Calculated properties

tetragonal ordered In₀.₂Ga₀.₈Sb (I-4m2) | DFT-PBEsol | density: 5.593 g/cm³ | mean distance to the nearest neighbour: 2.671 Å | lattice constant a: 4.386 Å | lattice constant c: 30.95 Å | mean distance from the Sb site to its 4 nearest neighbours: 2.685 Å
orthorhombic CrMoO₆ (Cmmm) | DFT-PBE | density: 3.596 g/cm³ | mean distance to the nearest neighbour: 1.823 Å | lattice constant a: 7.249 Å | lattice constant b: 12.57 Å | lattice constant c: 7.419 Å | mean distance from the Cr site to its 6 nearest neighbours: 1.823 Å